First-principles data

With PBEsol, we obtain for a neutral vacant gold site (Va_Au) (6-fold site) in La3Au8In3 [No. 12] (supercell size: 28 atoms) a DOS within ~0.4 eV of EF of 0.552 states/eV per atom.

Calculations on S substituting for N (next to 5 Hf and 1 Ti) in Hf2TiN2 [C2/m] (1 in 12) with PBEsol yield a DOS within ~0.4 eV of EF of 0.438 states/eV per atom.

With rev-vdW-DF2, we obtain for a neutral vacant iridium site (Va_Ir) (site 2 of 3) in Sc2Ir5B4 [No. 69] (supercell size: 33 atoms) a DOS within ~0.4 eV of EF of 0.384 states/eV per atom.

Calculations on a neutral vacant aluminum site (Va_Al) (next to 9 Al and 2 Co) in FeCoAl12 [No. 38] (supercell size: 28 atoms) with HSE06 yield a DOS within ~0.4 eV of EF of 0.234 states/eV per atom.

Calculations on a neutral native tin interstitial (Sn_i) in Mg6CoSn2 [No. 189] (supercell size: 27 atoms) with r2SCAN yield a DOS within ~0.4 eV of EF of 0.310 states/eV per atom, an electron spin polarization in an energy window around EF of -6.68 %, a M_tot per cell of 1.52 μB and a largest on-site spin moment of 1.140 μB.

With vdW-DF-cx, we obtain for a nitrogen-for-oxygen substitution (N_O) (next to 1 Fe and 1 Mn) in Sr3MnFeO7 [No. 107] (substitution level 1/28) a DOS within ~0.4 eV of EF of 0.228 states/eV per atom, an electron spin polarization in an energy window around EF of 19.01 % and a largest on-site spin moment of 2.788 μB.

Calculations on a cobalt-for-iron substitution (Co_Fe) in Sc3FeSi3 [No. 12] (substitution level 1/6) with PBEsol yield a DOS within ~0.4 eV of EF of 0.636 states/eV per atom.

With optB88-vdW, we obtain for a silicon-for-gallium substitution (Si_Ga) in NbCr4Ga [No. 216] (substitution level 1/4) a DOS within ~0.4 eV of EF of 0.633 states/eV per atom.

With r2SCAN, we obtain for a neutral Co vacancy (site 1 of 2) in MgCo2BiO6 [R3] (40-atom cell) a DOS within ~0.4 eV of EF of 0.174 states/eV per atom.

With HSE06, we obtain for HfNb2Al2 [No. 127] a DOS within ~0.4 eV of EF of 0.491 states/eV per atom.

Calculations on a hafnium-for-zirconium substitution (Hf_Zr) in Sc2ZrS3 [No. 194] (substitution level 1/6) with AM05 yield a DOS within ~0.4 eV of EF of 0.468 states/eV per atom.

Calculations on a germanium-for-indium substitution (Ge_In) (next to 1 N) in In3AlN2As2 [No. 8] (substitution level 1/12) with PBEsol yield a DOS within ~0.4 eV of EF of 0.162 states/eV per atom.

With r2SCAN, we obtain for MoPAs [No. 12] a DOS within ~0.4 eV of EF of 0.282 states/eV per atom.

Calculations on a neutral platinum antisite on the nickel site (Pt_Ni) in Y3Pt2Ni [No. 11] (supercell size: 24 atoms) with vdW-DF3-opt2 yield a DOS within ~0.4 eV of EF of 0.639 states/eV per atom.

With BLYP, we obtain for half-Heusler MgPdSb a DOS within ~0.4 eV of EF of 0.403 states/eV per atom.

With GFN1-xTB (tight binding), we obtain for NbWS4 [No. 1] a DOS within ~0.4 eV of EF of 0.698 states/eV per atom.

With PBEsol, we obtain for a neutral Hf interstitial in Hf5Pt3 [P63/mcm] (32-atom cell) a DOS within ~0.4 eV of EF of 0.928 states/eV per atom.

Calculations on a selenium-for-sulfur substitution (Se_S) (next to 2 Ta and 1 W) in Ta3WS6Te2 [No. 1] (substitution level 1/24) with rVV10 yield a DOS within ~0.4 eV of EF of 0.539 states/eV per atom.

Calculations on a neutral vacant zinc site (Va_Zn) (site 3 of 3) in Ir6Zn5Ge [No. 65] (supercell size: 36 atoms) with r²SCAN+SOC yield a DOS within ~0.4 eV of EF of 0.599 states/eV per atom.

With r2SCAN, we obtain for a neutral vacant rhodium site (Va_Rh) (site 3 of 3) in La2Rh4AuAs3 [No. 115] (supercell size: 30 atoms) a DOS within ~0.4 eV of EF of 0.582 states/eV per atom.

With HISS, we obtain for a carbon-for-boron substitution (C_B) in Sc2Rh4Cu2B [No. 139] (substitution level 1/4) a DOS within ~0.4 eV of EF of 0.161 states/eV per atom.

With HSE06, we obtain for a neutral selenium antisite on the tungsten site (Se_W) (site 2 of 3) in NbW3SSe7 [No. 6] (supercell size: 24 atoms) a DOS within ~0.4 eV of EF of 0.348 states/eV per atom.

With mBEEF, we obtain for a gallium-for-boron substitution (Ga_B) in MgRh3B [No. 221] (25% Ga substitution) a DOS within ~0.4 eV of EF of 0.698 states/eV per atom.

Calculations on Pd substituting for Ni in CuAl2-type Ta2Ni [I4/mcm] (1 in 8) with PBEsol yield a DOS within ~0.4 eV of EF of 0.903 states/eV per atom.

Calculations on Cr substituting for Mo in Mo3Al2C [P4132] (1 in 12) with LDA yield a DOS within ~0.4 eV of EF of 0.664 states/eV per atom, an electron spin polarization in an energy window around EF of 5.03 %, a M_tot per cell of 1.419 μB and a largest on-site spin moment of 1.238 μB.

Calculations on a neutral aluminum antisite on the zinc site (Al_Zn) in Ca4ZnAl [No. 123] (supercell size: 24 atoms) with HSE06 yield a DOS within ~0.4 eV of EF of 0.565 states/eV per atom.

With HSE06, we obtain for neutral oxygen at an interstitial site (O_i) in Li3Tl [No. 225] (supercell size: 32 atoms) a DOS within ~0.4 eV of EF of 0.312 states/eV per atom.

Calculations on a neutral vacant oxygen site (Va_O) in Cu6NbO8 [No. 225] (supercell size: 30 atoms) with PBEsol yield a DOS within ~0.4 eV of EF of 0.421 states/eV per atom.

Calculations on USbBi [No. 129] with PBEsol+SOC yield a DOS within ~0.4 eV of EF of 1.736 states/eV per atom, a largest on-site spin moment of 1.494 μB and a maximum absolute site-resolved orbital moment m_orb of 2.680 μB.

With r²SCAN+rVV10, we obtain for Hf2CoAl8 [No. 65] a DOS within ~0.4 eV of EF of 0.341 states/eV per atom.

Calculations on a nitrogen-for-carbon substitution (N_C) (next to 3 Nb and 1 Si) in TaNb2SiC4 [No. 156] (substitution level 1/16) with PBEsol yield a DOS within ~0.4 eV of EF of 0.428 states/eV per atom.

Calculations on Ni substituting for Co (next to 2 Cu and 6 Sn) in Co2AuCu3Sn6 [P312] (1 in 6) with LDA yield a DOS within ~0.4 eV of EF of 0.504 states/eV per atom.